| crystal | symmetry | case | functional | result |
|---|---|---|---|---|
| VO<sub>2</sub> (vanadium dioxide) | Pca2<sub>1</sub> | - | constrained RPA (on PBEsol's bands without spin) | partially screened Coulomb interaction U of the frontier d bands (cRPA) 2.8 eV; constrained-RPA Hund's rule coupling in the frontier d manifold 0.39 eV; cRPA U/W ratio of the frontier d bands 1.26; ratio of the intersite electron-transfer energy cost to the hopping-induced orbital broadening 0.96 |
| ilmenite-type sodium manganese trichloride | - | bands: pbesol | constrained RPA (on PBEsol's bands without spin) | partially screened Coulomb interaction U of the frontier d bands (cRPA) 4.6 eV; constrained-RPA Hund's rule coupling in the frontier d manifold 0.50 eV; cRPA U/W ratio of the frontier d bands 4.59; ratio of the intersite electron-transfer energy cost to the hopping-induced orbital broadening 15.32 |
| belloite (ClCuHO) | - | - | constrained RPA (on PBEsol's bands without spin) | partially screened Coulomb interaction U of the frontier d bands (cRPA) 3.1 eV; constrained-RPA Hund's rule coupling in the frontier d manifold 0.38 eV; cRPA U/W ratio of the frontier d bands 2.31; ratio of the intersite electron-transfer energy cost to the hopping-induced orbital broadening 2.41 |
| CrO<sub>4</sub>Zn<sub>2</sub> | Fd-3m | bands: r2scan | constrained RPA (on r²SCAN's bands without spin) | partially screened Coulomb interaction U of the frontier d bands (cRPA) 3.2 eV; constrained-RPA Hund's rule coupling in the frontier d manifold 0.45 eV; cRPA U/W ratio of the frontier d bands 4.32; ratio of the intersite electron-transfer energy cost to the hopping-induced orbital broadening 4.52 |
| CuGeO<sub>3</sub> (copper germanate) | Pnma | bands: r2scan | constrained RPA (on r²SCAN's bands without spin) | partially screened Coulomb interaction U of the frontier d bands (cRPA) 3.1 eV; cRPA U/W ratio of the frontier d bands 1.85; ratio of the intersite electron-transfer energy cost to the hopping-induced orbital broadening 2.01 |
| Br<sub>4</sub>SeTi<sub>2</sub> | Imm2 | bands: r2scan | constrained RPA (on r²SCAN's bands without spin) | partially screened Coulomb interaction U of the frontier d bands (cRPA) 3.1 eV; constrained-RPA Hund's rule coupling in the frontier d manifold 0.36 eV; cRPA U/W ratio of the frontier d bands 0.80; ratio of the intersite electron-transfer energy cost to the hopping-induced orbital broadening 1.22 |
| VF<sub>4</sub> (vanadium tetrafluoride) | P2<sub>1</sub>/c | - | constrained RPA (on PBEsol's bands without spin) | partially screened Coulomb interaction U of the frontier d bands (cRPA) 5.2 eV; constrained-RPA Hund's rule coupling in the frontier d manifold 0.47 eV; cRPA U/W ratio of the frontier d bands 3.87; ratio of the intersite electron-transfer energy cost to the hopping-induced orbital broadening 5.31 |
| O<sub>5</sub>PbV<sub>2</sub> | Pmmn | - | constrained RPA (on PBEsol's bands without spin) | partially screened Coulomb interaction U of the frontier d bands (cRPA) 1.4 eV; cRPA U/W ratio of the frontier d bands 1.29; ratio of the intersite electron-transfer energy cost to the hopping-induced orbital broadening 1.45 |
| Li2CuF4 | P21/c | - | constrained RPA (on PBEsol's bands without spin) | partially screened Coulomb interaction U of the frontier d bands (cRPA) 2.3 eV; cRPA U/W ratio of the frontier d bands 5.95; ratio of the intersite electron-transfer energy cost to the hopping-induced orbital broadening 6.96 |
| CuF2 | Pbca | - | constrained RPA (on PBEsol's bands without spin) | partially screened Coulomb interaction U of the frontier d bands (cRPA) 2.0 eV; cRPA U/W ratio of the frontier d bands 1.62; ratio of the intersite electron-transfer energy cost to the hopping-induced orbital broadening 1.77 |
| CsFeO<sub>2</sub> | I-42d | - | constrained RPA (on PBEsol's bands without spin) | partially screened Coulomb interaction U of the frontier d bands (cRPA) 4.9 eV; constrained-RPA Hund's rule coupling in the frontier d manifold 0.45 eV; cRPA U/W ratio of the frontier d bands 1.54; ratio of the intersite electron-transfer energy cost to the hopping-induced orbital broadening 2.43 |
| BaFeO<sub>6</sub>Te | C2 | bands: r2scan | constrained RPA (on r²SCAN's bands without spin) | partially screened Coulomb interaction U of the frontier d bands (cRPA) 3.2 eV; constrained-RPA Hund's rule coupling in the frontier d manifold 0.37 eV; cRPA U/W ratio of the frontier d bands 1.17; ratio of the intersite electron-transfer energy cost to the hopping-induced orbital broadening 4.19 |